1. rutile germania in P4_2/mnm, biaxially strained by +2% in the (100) plane, cell otherwise fixed: MACE-MPA-0 (machine-learned potential) strain energy 12.25 meV atom⁻¹, average in-plane stress (σxx + σyy)/2 (tensile > 0) 9.703 GPa
2. Au3Cu2Ag3 in P-4m2, biaxially strained by +3% in the (001) plane: DFT-LDA (remark: doubtful: the k-mesh, or the interpolation on it, may be too coarse) DOS near EF (about ±0.2 eV) 0.288 states/eV per atom
3. CrOCl (chromium(III) oxychloride), 2D sheet, +2.4% in-plane biaxial strain: RPBE+U VBM depth below vacuum 7.30 eV
4. CoCu2Ni in Cm: SevenNet-l3i5 (machine-learned potential) formation energy from the elements 0.05 eV atom⁻¹
5. LaAuSi in I4_1md: DFT (PBE) mean atomic volume 23.5 A^3/atom
6. HfZrN2 in P-3m1: SCAN (remark: doubtful: it includes the strain energy of another functional's geometry) formation energy from the elements -1.65 eV atom⁻¹
7. AuAgIn3 in C2: DFT (PBEsol) formation energy from the elements -0.07 eV atom⁻¹
8. Si2CGe in P-4m2, -1% uniaxial strain parallel to [110]: DFT (PBE) strain energy 0.846 meV atom⁻¹, uniaxial stress σ (positive in tension) -1.626 GPa